Simulation summary

Zr4Ba2CaSrO12 [No. 139] by DFT-LDA (remark: doubtful: it includes the strain energy of another functional's geometry) => enthalpy of mixing ΔH_mix from the P4/mmm end members SrBaZr2O6 and CaBaZr2O6 0.334 meV/atom